{"compound": "Ti(OMe)4 adsorbed on bare NiAl(110)", "system": "molecularly adsorbed at 1.08 per nm²", "method": "rev-vdW-DF2", "shortest Ti-Ni bond length between adsorbate and surface [Å]": 2.31}